DFT results

[r²SCAN] CsLaIrSi4 (No. 63): ρ = 5.88 g/cm^3, cohesion energy = 4.92 eV atom⁻¹, density of states at the Fermi energy = 0.299 per eV per atom
[r²SCAN] Ca2AgO2Cl (No. 166): ρ = 3.75 g/cm^3, energy relative to competing phases = 12 meV atom⁻¹, cohesion energy = 4.68 eV atom⁻¹
[r2SCAN+rVV10] Y2Se3 (No. 12): ρ = 4.85 g/cm^3, energy relative to competing phases = 53 meV atom⁻¹, cohesion energy = 5.50 eV atom⁻¹ [expt.: Y2Se3 (Fddd): density 5.13 g/cm³]
[r²SCAN] KW2O5 (No. 62): ρ = 7.37 g/cm^3, cohesion energy = 5.91 eV atom⁻¹, density of states at the Fermi energy = 0.135 per eV per atom
[r²SCAN] Y6Ni23 (No. 156): ρ = 7.66 g/cm^3, energy relative to competing phases = 61 meV atom⁻¹, cohesion energy = 4.80 eV atom⁻¹, density of states at the Fermi energy = 0.78 per eV per atom
[r²SCAN] LiMgHf2B6 (No. 11): ρ = 6.82 g/cm^3, energy relative to competing phases = 19 meV atom⁻¹, cohesion energy = 6.02 eV atom⁻¹, density of states at the Fermi energy = 0.12 per eV per atom
[r2SCAN+rVV10] Ra5Sb4Te3 (No. 12): ρ = 6.27 g/cm^3, energy relative to competing phases = 57 meV atom⁻¹, cohesion energy = 3.60 eV atom⁻¹, density of states at the Fermi energy = 0.14 per eV per atom
[r2SCAN+rVV10] NaAgSnTe2 (No. 129): ρ = 6.00 g/cm^3, energy relative to competing phases = 14 meV atom⁻¹, cohesion energy = 3.02 eV atom⁻¹
[r2SCAN+U] Ba6Cm2Mo3O18 (R-3): ρ = 7.14 g/cm^3, energy relative to competing phases = 9 meV atom⁻¹
[r²SCAN] MoO3 (No. 19): ρ = 3.50 g/cm^3, energy relative to competing phases = 19 meV atom⁻¹, cohesion energy = 5.59 eV atom⁻¹ [expt.: MoO3 (molybdite, Pnma): density 4.71 g/cm³ (299 K, X-ray density); MoO3 (orthorhombic, Pnma): cohesive energy 2136 kJ/mol (atomization energy at 0 K)]
[r²SCAN] TlTa6S4 (P21/c): ρ = 10.19 g/cm^3, energy relative to competing phases = 38 meV atom⁻¹, cohesion energy = 6.37 eV atom⁻¹, density of states at the Fermi energy = 0.38 per eV per atom
[r2SCAN+rVV10] TeF6 (No. 148): ρ = 4.18 g/cm^3, energy relative to competing phases = -593 meV atom⁻¹, cohesion energy = 3.34 eV atom⁻¹ [expt.: TeF6 (phase not stated): density 4.006 g/cm³ (82 K)]
[r2SCAN+rVV10] Li5Ta24Se49 (No. 156): ρ = 7.98 g/cm^3, energy relative to competing phases = 13 meV atom⁻¹, cohesion energy = 5.35 eV atom⁻¹, density of states at the Fermi energy = 0.36 per eV per atom
[r2SCAN+rVV10] B2TeF6 (No. 152): ρ = 2.72 g/cm^3, energy relative to competing phases = 50 meV atom⁻¹, cohesion energy = 4.90 eV atom⁻¹
[r2SCAN+rVV10] BiAl2Se4 (P4/nnc): ρ = 5.09 g/cm^3, energy relative to competing phases = -38 meV atom⁻¹, cohesion energy = 3.83 eV atom⁻¹
[r²SCAN] CaReO4 (No. 88): ρ = 6.14 g/cm^3, energy relative to competing phases = -4 meV atom⁻¹, cohesion energy = 5.86 eV atom⁻¹
[r²SCAN] Ta3B4As2 (No. 71): ρ = 10.46 g/cm^3, energy relative to competing phases = 170 meV atom⁻¹, cohesion energy = 6.51 eV atom⁻¹, density of states at the Fermi energy = 0.33 per eV per atom
[r²SCAN] BaRh5P3 (No. 129): ρ = 7.59 g/cm^3, energy relative to competing phases = 27 meV atom⁻¹, cohesion energy = 5.29 eV atom⁻¹, density of states at the Fermi energy = 0.34 per eV per atom
[r²SCAN] HfWC2 (P63/mmc): ρ = 14.35 g/cm^3, cohesion energy = 8.03 eV atom⁻¹, density of states at the Fermi energy = 0.025 per eV per atom
[r²SCAN] CaGeO3 perovskite (No. 62): ρ = 5.15 g/cm^3, energy relative to competing phases = 65 meV atom⁻¹, cohesion energy = 5.37 eV atom⁻¹ [expt.: density 5.17 g/cm³ (perovskite)]
[PBEsol] Zr2ON2 (No. 15): ρ = 5.97 g/cm^3, energy relative to competing phases = 80 meV atom⁻¹
[r²SCAN] B2 FeRh: ρ = 9.84 g/cm^3, energy relative to competing phases = -33 meV atom⁻¹, cohesion energy = 5.29 eV atom⁻¹, density of states at the Fermi energy = 0.86 per eV per atom
[r2SCAN+rVV10] LaCuTe2 (P21/c): ρ = 6.85 g/cm^3, energy relative to competing phases = 45 meV atom⁻¹, cohesion energy = 4.53 eV atom⁻¹
[r²SCAN] Zr3Sb (Cmcm): ρ = 7.16 g/cm^3, energy relative to competing phases = 52 meV atom⁻¹, cohesion energy = 5.43 eV atom⁻¹, density of states at the Fermi energy = 0.77 per eV per atom
[r²SCAN] double perovskite Ca2AlTaO6: ρ = 5.77 g/cm^3, energy relative to competing phases = -31 meV atom⁻¹, cohesion energy = 6.64 eV atom⁻¹
[r²SCAN] Sr8MgAl3Nb4O24 (No. 83): ρ = 5.39 g/cm^3, energy relative to competing phases = 25 meV atom⁻¹, cohesion energy = 6.22 eV atom⁻¹, density of states at the Fermi energy = 0.31 per eV per atom
[r²SCAN] HfPtAs (No. 216): ρ = 12.44 g/cm^3, energy relative to competing phases = 323 meV atom⁻¹, cohesion energy = 5.74 eV atom⁻¹, density of states at the Fermi energy = 1.10 per eV per atom
[r²SCAN] Rb2Sr2GeNb2O10 (No. 107): ρ = 5.28 g/cm^3, energy relative to competing phases = 85 meV atom⁻¹, cohesion energy = 5.63 eV atom⁻¹
[r2SCAN+U] triclinic NiV2O6: ρ = 4.36 g/cm^3, energy relative to competing phases = 0 meV atom⁻¹
[r2SCAN+rVV10] GeSi5 (No. 55): ρ = 2.82 g/cm^3, energy relative to competing phases = 39 meV atom⁻¹, cohesion energy = 4.65 eV atom⁻¹
[r²SCAN] Lu2Os2O7 (No. 227): ρ = 10.89 g/cm^3, cohesion energy = 6.40 eV atom⁻¹
[r²SCAN] rocksaline MgWN2: ρ = 10.15 g/cm^3, energy relative to competing phases = -201 meV atom⁻¹, cohesion energy = 5.90 eV atom⁻¹